First-principles data

BaCaAg2SeTeF2 (Imm2)
functional: DFT-HSE06
average bond length from Ca to its 4 closest atoms: 2.344 Å